Calculated properties

isolated neutral Tc–Ru atom pair, lowest electronic state found by scalar-relativistic r²SCAN → highest occupied molecular orbital (HOMO) energy at r = 0.3 Å -4.28 eV, highest occupied molecular orbital (HOMO) energy at r = 0.35 Å -3.59 eV, highest occupied molecular orbital (HOMO) energy at r = 0.4 Å -3.45 eV, highest occupied molecular orbital (HOMO) energy at r = 0.45 Å -3.93 eV, highest occupied molecular orbital (HOMO) energy at r = 0.5 Å -4.74 eV, highest occupied molecular orbital (HOMO) energy at r = 0.6 Å -4.05 eV
isolated neutral Ar–Zn atom pair, lowest electronic state found by scalar-relativistic r²SCAN → highest occupied molecular orbital (HOMO) energy at r = 0.2 Å -4.15 eV, highest occupied molecular orbital (HOMO) energy at r = 0.25 Å -5.16 eV, highest occupied molecular orbital (HOMO) energy at r = 0.3 Å -4.59 eV, highest occupied molecular orbital (HOMO) energy at r = 0.35 Å -4.19 eV, highest occupied molecular orbital (HOMO) energy at r = 0.4 Å -3.68 eV, highest occupied molecular orbital (HOMO) energy at r = 0.45 Å -4.17 eV
an isolated pair of neutral Ar and Bi atoms, lowest electronic state found by scalar-relativistic r²SCAN → highest occupied molecular orbital (HOMO) energy at r = 2.2 Å -3.69 eV, highest occupied molecular orbital (HOMO) energy at r = 2.4 Å -3.80 eV, highest occupied molecular orbital (HOMO) energy at r = 2.6 Å -4.13 eV, highest occupied molecular orbital (HOMO) energy at r = 2.8 Å -4.59 eV, highest occupied molecular orbital (HOMO) energy at r = 3 Å -4.91 eV, highest occupied molecular orbital (HOMO) energy at r = 3.25 Å -5.19 eV
isolated neutral Si–Ir atom pair, lowest electronic state found by scalar-relativistic r²SCAN → highest occupied molecular orbital (HOMO) energy at r = 2 Å -5.21 eV
isolated neutral H–La atom pair, lowest electronic state found by scalar-relativistic r²SCAN → highest occupied molecular orbital (HOMO) energy at r = 0.25 Å -3.35 eV, highest occupied molecular orbital (HOMO) energy at r = 0.3 Å -3.35 eV, highest occupied molecular orbital (HOMO) energy at r = 0.35 Å -3.34 eV, highest occupied molecular orbital (HOMO) energy at r = 0.4 Å -3.32 eV, highest occupied molecular orbital (HOMO) energy at r = 0.45 Å -3.29 eV, highest occupied molecular orbital (HOMO) energy at r = 0.5 Å -3.20 eV
isolated neutral Ag–Ba atom pair, lowest electronic state found by scalar-relativistic r²SCAN → highest occupied molecular orbital (HOMO) energy at r = 0.8 Å -2.96 eV, highest occupied molecular orbital (HOMO) energy at r = 0.9 Å -2.21 eV, highest occupied molecular orbital (HOMO) energy at r = 1 Å -2.07 eV, highest occupied molecular orbital (HOMO) energy at r = 1.1 Å -2.31 eV, highest occupied molecular orbital (HOMO) energy at r = 1.2 Å -2.46 eV, highest occupied molecular orbital (HOMO) energy at r = 1.3 Å -2.53 eV
isolated neutral Co–In atom pair, lowest electronic state found by scalar-relativistic r²SCAN → highest occupied molecular orbital (HOMO) energy at r = 0.3 Å -6.36 eV, highest occupied molecular orbital (HOMO) energy at r = 0.35 Å -3.20 eV, highest occupied molecular orbital (HOMO) energy at r = 0.4 Å -6.15 eV, highest occupied molecular orbital (HOMO) energy at r = 0.45 Å -6.06 eV, highest occupied molecular orbital (HOMO) energy at r = 0.5 Å -5.21 eV, highest occupied molecular orbital (HOMO) energy at r = 0.6 Å -4.89 eV
isolated neutral Br–Ta atom pair, lowest electronic state found by scalar-relativistic r²SCAN → highest occupied molecular orbital (HOMO) energy at r = 0.8 Å -4.08 eV, highest occupied molecular orbital (HOMO) energy at r = 0.9 Å -4.25 eV, highest occupied molecular orbital (HOMO) energy at r = 1 Å -4.41 eV, highest occupied molecular orbital (HOMO) energy at r = 1.1 Å -4.20 eV, highest occupied molecular orbital (HOMO) energy at r = 1.2 Å -4.01 eV, highest occupied molecular orbital (HOMO) energy at r = 1.3 Å -4.67 eV
isolated neutral Cr–Br atom pair, lowest electronic state found by scalar-relativistic r²SCAN → highest occupied molecular orbital (HOMO) energy at r = 1.2 Å -4.47 eV, highest occupied molecular orbital (HOMO) energy at r = 1.3 Å -4.34 eV, highest occupied molecular orbital (HOMO) energy at r = 1.4 Å -4.23 eV, highest occupied molecular orbital (HOMO) energy at r = 1.5 Å -4.21 eV, highest occupied molecular orbital (HOMO) energy at r = 1.6 Å -4.25 eV, highest occupied molecular orbital (HOMO) energy at r = 1.8 Å -4.49 eV
isolated neutral Se–Bi atom pair, lowest electronic state found by scalar-relativistic r²SCAN → highest occupied molecular orbital (HOMO) energy at r = 0.35 Å -4.09 eV, highest occupied molecular orbital (HOMO) energy at r = 0.4 Å -3.38 eV, highest occupied molecular orbital (HOMO) energy at r = 0.45 Å -3.24 eV, highest occupied molecular orbital (HOMO) energy at r = 0.5 Å -2.93 eV, highest occupied molecular orbital (HOMO) energy at r = 0.6 Å -3.14 eV, highest occupied molecular orbital (HOMO) energy at r = 0.7 Å -2.73 eV
isolated neutral Sb–Ba atom pair, lowest electronic state found by scalar-relativistic r²SCAN → highest occupied molecular orbital (HOMO) energy at r = 0.35 Å -2.96 eV, highest occupied molecular orbital (HOMO) energy at r = 0.4 Å -3.25 eV, highest occupied molecular orbital (HOMO) energy at r = 0.45 Å -3.30 eV, highest occupied molecular orbital (HOMO) energy at r = 0.5 Å -5.70 eV, highest occupied molecular orbital (HOMO) energy at r = 0.6 Å -5.12 eV, highest occupied molecular orbital (HOMO) energy at r = 0.7 Å -4.40 eV
isolated neutral Ne–Ag atom pair, lowest electronic state found by scalar-relativistic r²SCAN → highest occupied molecular orbital (HOMO) energy at r = 1.8 Å -4.14 eV, highest occupied molecular orbital (HOMO) energy at r = 2 Å -4.35 eV, highest occupied molecular orbital (HOMO) energy at r = 2.2 Å -4.51 eV, highest occupied molecular orbital (HOMO) energy at r = 2.4 Å -4.64 eV, highest occupied molecular orbital (HOMO) energy at r = 2.6 Å -4.74 eV, highest occupied molecular orbital (HOMO) energy at r = 2.8 Å -4.80 eV
isolated neutral Ar–Co atom pair, lowest electronic state found by scalar-relativistic r²SCAN → highest occupied molecular orbital (HOMO) energy at r = 0.5 Å -2.01 eV, highest occupied molecular orbital (HOMO) energy at r = 0.6 Å -4.65 eV, highest occupied molecular orbital (HOMO) energy at r = 0.7 Å -4.82 eV, highest occupied molecular orbital (HOMO) energy at r = 0.8 Å -5.06 eV, highest occupied molecular orbital (HOMO) energy at r = 0.9 Å -5.82 eV, highest occupied molecular orbital (HOMO) energy at r = 1 Å -5.88 eV
isolated neutral Li–Cs atom pair, lowest electronic state found by scalar-relativistic r²SCAN → highest occupied molecular orbital (HOMO) energy at r = 0.35 Å -2.16 eV, highest occupied molecular orbital (HOMO) energy at r = 0.4 Å -1.64 eV, highest occupied molecular orbital (HOMO) energy at r = 0.45 Å -2.92 eV, highest occupied molecular orbital (HOMO) energy at r = 0.5 Å -2.81 eV, highest occupied molecular orbital (HOMO) energy at r = 0.6 Å -2.59 eV, highest occupied molecular orbital (HOMO) energy at r = 0.7 Å -2.32 eV
isolated neutral Ge–Cs atom pair, lowest electronic state found by scalar-relativistic r²SCAN → highest occupied molecular orbital (HOMO) energy at r = 0.3 Å -2.77 eV, highest occupied molecular orbital (HOMO) energy at r = 0.35 Å -2.21 eV, highest occupied molecular orbital (HOMO) energy at r = 0.4 Å -2.56 eV, highest occupied molecular orbital (HOMO) energy at r = 0.45 Å -4.08 eV, highest occupied molecular orbital (HOMO) energy at r = 0.5 Å -3.12 eV, highest occupied molecular orbital (HOMO) energy at r = 0.6 Å -3.64 eV
an isolated pair of neutral Na and Bi atoms, lowest electronic state found by scalar-relativistic r²SCAN → highest occupied molecular orbital (HOMO) energy at r = 0.25 Å -2.64 eV, highest occupied molecular orbital (HOMO) energy at r = 0.3 Å -3.64 eV, highest occupied molecular orbital (HOMO) energy at r = 0.35 Å -5.84 eV, highest occupied molecular orbital (HOMO) energy at r = 0.4 Å -6.75 eV, highest occupied molecular orbital (HOMO) energy at r = 0.45 Å -6.16 eV, highest occupied molecular orbital (HOMO) energy at r = 0.5 Å -5.53 eV
isolated neutral Y–I atom pair, lowest electronic state found by scalar-relativistic r²SCAN → highest occupied molecular orbital (HOMO) energy at r = 0.8 Å -3.54 eV, highest occupied molecular orbital (HOMO) energy at r = 0.9 Å -3.31 eV, highest occupied molecular orbital (HOMO) energy at r = 1 Å -2.95 eV, highest occupied molecular orbital (HOMO) energy at r = 1.1 Å -2.53 eV, highest occupied molecular orbital (HOMO) energy at r = 1.2 Å -3.29 eV, highest occupied molecular orbital (HOMO) energy at r = 1.3 Å -3.20 eV
isolated neutral Si–W atom pair, lowest electronic state found by scalar-relativistic r²SCAN → highest occupied molecular orbital (HOMO) energy at r = 2 Å -5.02 eV, highest occupied molecular orbital (HOMO) energy at r = 2.2 Å -4.82 eV
an isolated pair of neutral K and Sr atoms, lowest electronic state found by scalar-relativistic r²SCAN → highest occupied molecular orbital (HOMO) energy at r = 2 Å -1.69 eV, highest occupied molecular orbital (HOMO) energy at r = 2.2 Å -2.07 eV, highest occupied molecular orbital (HOMO) energy at r = 2.4 Å -2.24 eV, highest occupied molecular orbital (HOMO) energy at r = 2.6 Å -2.27 eV, highest occupied molecular orbital (HOMO) energy at r = 2.8 Å -2.21 eV, highest occupied molecular orbital (HOMO) energy at r = 3 Å -2.12 eV
isolated neutral B–Na atom pair, lowest electronic state found by scalar-relativistic r²SCAN → highest occupied molecular orbital (HOMO) energy at r = 0.05 Å -8.29 eV, highest occupied molecular orbital (HOMO) energy at r = 0.07 Å -7.92 eV, highest occupied molecular orbital (HOMO) energy at r = 0.1 Å -7.50 eV, highest occupied molecular orbital (HOMO) energy at r = 0.125 Å -7.33 eV, highest occupied molecular orbital (HOMO) energy at r = 0.15 Å -6.82 eV, highest occupied molecular orbital (HOMO) energy at r = 0.2 Å -6.21 eV
isolated neutral Kr–Au atom pair, lowest electronic state found by scalar-relativistic r²SCAN → highest occupied molecular orbital (HOMO) energy at r = 0.8 Å -2.33 eV, highest occupied molecular orbital (HOMO) energy at r = 0.9 Å -2.55 eV, highest occupied molecular orbital (HOMO) energy at r = 1 Å -2.81 eV, highest occupied molecular orbital (HOMO) energy at r = 1.1 Å -3.06 eV, highest occupied molecular orbital (HOMO) energy at r = 1.2 Å -3.28 eV, highest occupied molecular orbital (HOMO) energy at r = 1.3 Å -3.46 eV
isolated neutral B–Ba atom pair, lowest electronic state found by scalar-relativistic r²SCAN → highest occupied molecular orbital (HOMO) energy at r = 1.6 Å -3.35 eV, highest occupied molecular orbital (HOMO) energy at r = 1.8 Å -2.79 eV, highest occupied molecular orbital (HOMO) energy at r = 2 Å -2.67 eV, highest occupied molecular orbital (HOMO) energy at r = 2.2 Å -2.81 eV
isolated neutral Tc–Tl atom pair, lowest electronic state found by scalar-relativistic r²SCAN → highest occupied molecular orbital (HOMO) energy at r = 0.4 Å -2.96 eV, highest occupied molecular orbital (HOMO) energy at r = 0.45 Å -3.20 eV, highest occupied molecular orbital (HOMO) energy at r = 0.5 Å -3.91 eV, highest occupied molecular orbital (HOMO) energy at r = 0.6 Å -5.22 eV, highest occupied molecular orbital (HOMO) energy at r = 0.7 Å -4.95 eV, highest occupied molecular orbital (HOMO) energy at r = 0.8 Å -4.69 eV
isolated neutral Cu–Sn atom pair, lowest electronic state found by scalar-relativistic r²SCAN → highest occupied molecular orbital (HOMO) energy at r = 1.3 Å -5.35 eV, highest occupied molecular orbital (HOMO) energy at r = 1.4 Å -5.08 eV, highest occupied molecular orbital (HOMO) energy at r = 1.5 Å -4.89 eV, highest occupied molecular orbital (HOMO) energy at r = 1.6 Å -4.63 eV, highest occupied molecular orbital (HOMO) energy at r = 1.8 Å -4.41 eV, highest occupied molecular orbital (HOMO) energy at r = 2 Å -4.28 eV
an isolated pair of neutral Xe atoms, lowest electronic state found by scalar-relativistic r²SCAN → highest occupied molecular orbital (HOMO) energy at r = 2.4 Å -4.63 eV, highest occupied molecular orbital (HOMO) energy at r = 2.6 Å -5.54 eV, highest occupied molecular orbital (HOMO) energy at r = 2.8 Å -6.28 eV, highest occupied molecular orbital (HOMO) energy at r = 3 Å -6.85 eV, highest occupied molecular orbital (HOMO) energy at r = 3.25 Å -7.39 eV, highest occupied molecular orbital (HOMO) energy at r = 3.5 Å -7.76 eV
an isolated pair of neutral Tc and Pt atoms, lowest electronic state found by scalar-relativistic r²SCAN → highest occupied molecular orbital (HOMO) energy at r = 0.9 Å -4.74 eV, highest occupied molecular orbital (HOMO) energy at r = 1 Å -3.96 eV, highest occupied molecular orbital (HOMO) energy at r = 1.1 Å -4.12 eV, highest occupied molecular orbital (HOMO) energy at r = 1.2 Å -3.37 eV, highest occupied molecular orbital (HOMO) energy at r = 1.3 Å -3.56 eV, highest occupied molecular orbital (HOMO) energy at r = 1.4 Å -3.63 eV
isolated neutral Os–Pt atom pair, lowest electronic state found by scalar-relativistic r²SCAN → highest occupied molecular orbital (HOMO) energy at r = 0.45 Å -4.58 eV, highest occupied molecular orbital (HOMO) energy at r = 0.5 Å -3.40 eV, highest occupied molecular orbital (HOMO) energy at r = 0.6 Å -3.99 eV, highest occupied molecular orbital (HOMO) energy at r = 0.7 Å -4.73 eV, highest occupied molecular orbital (HOMO) energy at r = 0.8 Å -5.21 eV, highest occupied molecular orbital (HOMO) energy at r = 0.9 Å -5.25 eV
isolated neutral Cr–Mn atom pair, lowest electronic state found by scalar-relativistic r²SCAN → highest occupied molecular orbital (HOMO) energy at r = 1.1 Å -2.97 eV, highest occupied molecular orbital (HOMO) energy at r = 1.2 Å -2.79 eV, highest occupied molecular orbital (HOMO) energy at r = 1.3 Å -2.56 eV, highest occupied molecular orbital (HOMO) energy at r = 1.4 Å -2.84 eV, highest occupied molecular orbital (HOMO) energy at r = 1.5 Å -2.85 eV, highest occupied molecular orbital (HOMO) energy at r = 1.6 Å -2.68 eV
isolated neutral Li–As atom pair, lowest electronic state found by scalar-relativistic r²SCAN → highest occupied molecular orbital (HOMO) energy at r = 0.8 Å -6.64 eV, highest occupied molecular orbital (HOMO) energy at r = 0.9 Å -6.40 eV, highest occupied molecular orbital (HOMO) energy at r = 1 Å -6.16 eV, highest occupied molecular orbital (HOMO) energy at r = 1.1 Å -5.92 eV, highest occupied molecular orbital (HOMO) energy at r = 1.2 Å -5.69 eV, highest occupied molecular orbital (HOMO) energy at r = 1.3 Å -5.49 eV
isolated neutral Li–Ti atom pair, lowest electronic state found by scalar-relativistic r²SCAN → highest occupied molecular orbital (HOMO) energy at r = 2.2 Å -3.10 eV
homonuclear pair of neutral sulfur atoms in isolation, lowest electronic state found by scalar-relativistic r²SCAN → highest occupied molecular orbital (HOMO) energy at r = 1.6 Å -5.26 eV, highest occupied molecular orbital (HOMO) energy at r = 1.8 Å -5.91 eV
homonuclear pair of neutral calcium atoms in isolation, lowest electronic state found by scalar-relativistic r²SCAN → highest occupied molecular orbital (HOMO) energy at r = 0.2 Å -5.49 eV, highest occupied molecular orbital (HOMO) energy at r = 0.25 Å -3.78 eV, highest occupied molecular orbital (HOMO) energy at r = 0.3 Å -3.94 eV, highest occupied molecular orbital (HOMO) energy at r = 0.35 Å -3.30 eV, highest occupied molecular orbital (HOMO) energy at r = 0.4 Å -3.20 eV, highest occupied molecular orbital (HOMO) energy at r = 0.45 Å -3.99 eV